Simulation summary

m-HfO2(-111) with surface hydroxyls present as bridging OH (2.3 nm⁻²) and terminal OH (2.3 nm⁻²), reaction O-H* + RuCp2 → O-Ru(C5H5)* + CpH (RuCp2 = bis(cyclopentadienyl)ruthenium), 1.31 nm² surface unit cell, gas-phase pressure of 10 Pa | transition-state theory on ωB97M-V//r2SCAN+rVV10 (remark: r2SCAN+rVV10 missed its lab check on sticking probabilities; the reference surface relaxed to a lower form) | Arrhenius activation energy of the surface reaction starting from the adsorbed state at 250 °C: 2.22 eV | common logarithm of the forward reaction rate coefficient (per second, from the adsorbed state) at 250 °C: -9.3 | log10 of the backward rate constant (s⁻¹) at 250 °C: 8.8 | log10 of the reaction probability per surface collision at 250 °C: -18.0
a-SiO2 with an OH site density of 4.1 sites/nm², reaction Ru(tmm)(CO)3 → Ru(tmm)(CO)2* + CO (Ru(tmm)(CO)3 = tricarbonyl(trimethylenemethane)ruthenium) at a full inhibitor layer of (dimethylamino)dimethyl(octyl)silane (bound by SiMe2(nOct)(NMe2) + H* → SiC10H23* + C2H7N; 2.8 per nm²), less one molecule per cell,, 1.45 nm² surface unit cell, gas-phase pressure of 10 Pa | transition-state theory on rev-vdW-DF2//r2SCAN+rVV10 (remark: not checked against measurements; an unconfirmed saddle; one patch of a glass that a learned potential made; the reference layer relaxed to a lower form; the slab has a lower form; with estimated vibrations) | Arrhenius activation energy of the surface reaction starting from the adsorbed state at 250 °C: 1.86 eV | common logarithm of the forward reaction rate coefficient (per second, from the adsorbed state) at 250 °C: -6.0 | log10 of the backward rate constant (s⁻¹) at 250 °C: 9.9 | log10 of the reaction probability per surface collision at 250 °C: -18.7
clean Cu(111), reaction [C5H4N]* + Ru(chd)(CO)3 → [C5H4N]Ru(chd)(CO)2* + CO (Ru(chd)(CO)3 = tricarbonyl(1,3-cyclohexadiene)ruthenium) at a full inhibitor layer of pyridine (bound by pyridine → C5H4N* + ½ H2; 4.7 per nm²), 1.48 nm² surface unit cell, gas-phase pressure of 10 Pa | transition-state theory on optB88-vdW//r2SCAN+rVV10 (remark: not checked against measurements; a surface atom is drawn up, over an unknown barrier; from a constrained structure, not a true saddle; with estimated vibrations) | Arrhenius activation energy of the surface reaction starting from the adsorbed state at 250 °C: 2.99 eV | common logarithm of the forward reaction rate coefficient (per second, from the adsorbed state) at 250 °C: -14.8 | log10 of the reaction probability per surface collision at 250 °C: -28.4